Computed values

PET-MAD-S 1.6 (machine-learned potential) run on Ta2NbRu3GeSi2 in Amm2 (remark: doubtful: the cell and its end members may not have kept one structure) finished: mixing energy relative to Ta3Ru3GeSi2 and Nb3Ru3GeSi2 in the P-62m structure = -0.219 meV/atom